Calculated properties

Calculations on the Nb_Ca defect in CaF2 (Fm-3m) (12.5% Nb) with DFT-HSE06 (remark: doubtful: a missing or small moment may come from starting with too little spin, or none) yield a net spin moment of the cell of 1 μB and a largest spin moment on one atom of 0.789 μB.